Simulation summary

According to r2SCAN, tetragonal BrCl3Cs2Ge (space group I4mm, no. 107) (on the lattice of Cs2SnCl3Br) has a theoretical band gap Eg of 2.11 eV. According to r2SCAN, monoclinic NiO4V (space group C2/m, no. 12) has a volume of 10.9 Å³/atom.